DFT results

When tetragonal CrSb$_{2}$F (space group I4/mmm) is calculated with r2SCAN meta-GGA, the calculated E$_{g}$ is 0.00 eV.